wurtzite GaN alloyed with In at 8.33% of the cation sites ((0001) film, biaxial strain ε = -3%, one Ga44In4N48 quasirandom cell, lowest-lying unconstrained +P to −P path found, 48 f.u.) was studied in PBEsol (remark: not checked against measurements), where its switching barrier Eb equals 126.0 meV per formula unit.
The reaction SiH2(NEt2)2 → SiH2(NEt2)* + NEt2* (dissociative adsorption) on bare Ge(100) with asymmetric dimers in a p(2×2) arrangement (in-plane supercell area 1.28 nm²) was studied in RPBE//r²SCAN+rVV10 (remark: r2SCAN+rVV10 missed its lab check on barriers; crowded by its periodic images), where its activation energy from the adsorbed state equals 0.47 eV, its TS energy vs. separated reactants equals 1.03 eV, its reverse reaction barrier equals 0.39 eV and its effective energy barrier (largest climb from any state to any later state on the path) equals 1.03 eV.
A Zn atom (bonded to 4 O; 2.43 Å from the defect) at interstitial H (charge +1; as a hydroxyl; nearest metals Zn at 2.4 Å, Ga at 2.5 Å, Zn at 2.6 Å, Zn at 2.6 Å and Zn at 2.8 Å) in non-crystalline Ga-Zn oxide of metal composition Ga:Zn = 1:5 was studied in HSE06 on r²SCAN geometries (remark: such values missed their lab check; a learned potential made the glass; includes a lasting rearrangement of the glass), where its C_Q(⁶⁷Zn) equals -24.0 MHz.
Within HSE06, the Zn_Al-Ga_Al associate in AlN (charge 0, spin 1/2, about Cs symmetry, nucleus: Al with 4 N at 1.87 to 1.90 Å, 1.9 Å from the atom with the most spin, mean of 2 alike) (remark: the isotropic part lacks core polarization) is found to have an isotropic ²⁷Al HFCC of -23.6 MHz and a ²⁷Al anisotropic hyperfine constant b (A∥ = a + 2b) of 1.06 MHz.
Within HSE06 ΔSCF on r²SCAN+rVV10 geometries, a surface Zr atom (bonded to 6 O, and to Cl of the adsorbate; 0.9 Å below the adsorbate-free surface's top heavy atom; one of 2 alike) beside intact adsorbed SiCl4 on bare m-ZrO2(-111) surface (at a coverage of 0.75/nm²) (remark: its lab check passed, but had no case like this; its calibration, in a metal, may not carry over; at best metastable, as a reacted form is lower; less sure for a transition metal in a compound) is found to have an EB(Zr 3d5/2) (adsorbate-free surface E_vac = 0, calibrated to one experimental line) of 186.89 eV.
Within r2SCAN, an O atom (bonded to 1 In, 1 Ga and 1 Zn; 3.51 Å from the defect) at an O vacancy (charge 0; the missing O was bonded to 1 Ga and 3 Zn; nearest metals Zn at 1.2 Å, Ga at 1.9 Å, Zn at 2.3 Å, Zn at 2.6 Å and Zn at 3.6 Å) in amorphous oxide with a metal composition of In:Ga:Zn = 2:1:2 (remark: not checked against measurements; a learned potential made the glass; with the core hole its sign may differ) is found to have an O 1s binding energy shift in the initial-state approximation, relative to the O mean in the pristine film of -0.29 eV and an initial-state O 1s core-level shift (CLS) from the same atom's binding energy in the pristine structure of -0.04 eV.
The Ga_Sn-Ga_Sn associate in rutile SnO2 (charge -1, spin 1/2, about Cs symmetry, nucleus: Sn with 6 O at 2.06 to 2.09 Å, 4.76 Å from the atom with the most spin, mean of 2 alike) was studied in r²SCAN on HSE06 geometries (remark: the isotropic part lacks core polarization), where its isotropic ¹¹⁹Sn hyperfine coupling constant A_iso equals 21.3 MHz and its A_dip(¹¹⁹Sn) (A∥ = A_iso + 2A_dip) equals -0.84 MHz.
Within r2SCAN, AlP (F-43m) at 6.25% Si occupancy of the P site (1.5×10²¹ Si atoms per cm³) (periodic charge-neutral doping, pristine r2SCAN lattice constants) (remark: not checked against measurements) is found to have a mean linear eigenstrain of the cell of 0.294 %, a lattice strain Δa/a0 normalised by the number of dopant atoms per unit volume of 1.93 Å^3 and a theoretical strain-only band gap change ΔEg on doping of 0.016 eV.